Simulation summary

When GdNi (Cmcm) is measured, the Curie temperature is 73 K. We ran r²SCAN+U linear response, Monte Carlo on GdNi (Cmcm) (transition: Curie) and found that its linear-response Curie temperature TC is 228 K. In the lab, FeNi3 (Pm-3m) shows a Curie temperature of 890 K. We ran r²SCAN linear response, Monte Carlo on L12 FeNi3 (Pm-3m) (transition: Curie) and found that its linear-response Curie temperature TC is 1484 K. Experiment gives MnNi3 (Pm-3m) a Curie temperature of 750 K (L1_2). We ran r²SCAN linear response, Monte Carlo on L12 MnNi3 (Pm-3m) (transition: Curie) and found that its linear-response Curie temperature TC is 1525 K.